Calculated properties

compound & case & functional & remark & transition-state energy relative to that on the clean surface, both referenced to the gas phase [eV] \\
\hline
CH$_{3}$OH* → CH$_{2}$OH* + H* on EtCp-precovered Mo(110) (2.3 EtCp/nm²) & 1.75 nm² cell & optB88-vdW//rev-vdW-DF2 & the same calculation in rev-vdW-DF2 missed its lab check on clean surfaces' barriers; it binds differently on the clean surface; the clean surface's cell may differ in width & 0.35 \\
reaction Ru(Me-amd)2(CO)2* → Ru(CH3NC(CH3)NCH2)(Me-amd)(CO)2* + H* on Ru(0001) precovered with 13.2 Al per nm² & 1.59 nm² cell, Me-amd: N,N'-dimethylacetamidinate & r2SCAN+rVV10//rev-vdW-DF2 & the same calculation in rev-vdW-DF2 missed its lab check on clean surfaces' barriers; the barrier may be too high, as the path starts above the reactants' lowest state; the surface itself rearranges; the layer rearranges into a higher form than its reference, and a lower one may exist; the search may have missed a lower arrangement of the layer; the clean surface was searched harder than the layer; it binds differently on the clean surface & 4.65 \\
elementary step CH$_{3}$CH(CH$_{3}$)OH* → CH$_{3}$C(CH$_{3}$)OH* + H* on the Rh(111) surface precovered by 2.5 Me-amd nm⁻² & 1.57 nm² cell, Me-amd: N,N'-dimethylacetamidinate & rev-vdW-DF2 & this method missed its lab check on clean surfaces' barriers; it binds differently on the clean surface; the clean surface's cell may differ in width & 0.28 \\
reaction Ir(CH2CHCHCH2)(Cp)* → Ir(CH2CHCCH2)(Cp)* + H* on Ir(211) precovered with 5.5 H per nm² & 1.82 nm² cell & rev-vdW-DF2 & this method missed its lab check on clean surfaces' barriers; the clean surface was searched harder than the layer; it binds differently on the clean surface & 1.70 \\